Simulation summary

MoTi7N8 (molybdenum titanium nitride) (P2/m, no. 10) by PBEsol → average nearest-neighbor distance at the 6-coordinate Mo site 2.153 Å